First-principles data

Calculations on PbHgSeTe (P3m1) with HSE yield a calculated Eg (direct) of 0.241 eV.
Calculations on As2 Ge2 S5 (P-3m1) with HSE yield a calculated Eg (direct) of 0.901 eV.
With r2SCAN+D3(BJ), we obtain for Cs2H2S (C2/c) a calculated Eg (direct) of 3.341 eV.
With HSE06+D3(BJ), we obtain for As3 P1 Se6 (Pm) a calculated Eg (direct) of 0.433 eV and a reciprocal of the direction-averaged inverse hole effective mass of 0.191 m₀.
Calculations on Al3 B1 N2 P2 (P-4m2) (+2.4% biaxial strain parallel to (001)) with r²SCAN yield a calculated Eg (direct) of 1.031 eV.
With HSE, we obtain for Ag2Ga2SeTe3 (C2) a calculated Eg (direct) of 1.207 eV and a reciprocal of the direction-averaged inverse hole effective mass of 0.222 m₀.
Calculations on Al1 As2 Ga2 P1 (I-4m2) with GGA-PBEsol yield a calculated Eg (direct) of 1.260 eV.
With HSE, we obtain for Al1 In1 N4 Sc2 (R3m) a calculated Eg (direct) of 2.786 eV.